Calculated properties

crystal	space group	theory	remark	result
BaSrSn2Br12	R-3m	SevenNet-0 (machine-learned potential)	doubtful: it relaxed to a cell whose proportions differ from the given one's by over 8%	lowest Γ-point phonon frequency excluding acoustic modes (imaginary reported as negative) 10.47 cm-1
KWOsO6	P312	TM	doubtful: it includes the strain energy of another functional's geometry	E_form -1.57 eV/atom